Simulation summary

According to DFT (r2SCAN), Ta_Hf–H_i in m-hafnium oxide (q = 0, point group C1) has a d(H–Ta) at the defect of 1.736 angstrom and a net spin magnetic moment of 0 Bohr magnetons.